## Ba2TmCu3O6 (P4/mmm, #123)
PBEsol results
cell volume per atom: 14.3 A^3/atom